We ran MACE-MPA-0 (machine-learned potential) on LiRhIn2 (Fm-3m, No. 225) (remark: without LO-TO splitting) and found that its top zone-centre optical mode is 310 cm-1.

When FrOsF6 (R-3m, No. 166) ((10-10) biaxial strain, ε_∥ = +2%, ε_⊥ = 0) is calculated with r2SCAN (remark: without LO-TO splitting), the top zone-centre optical mode is 673 cm-1.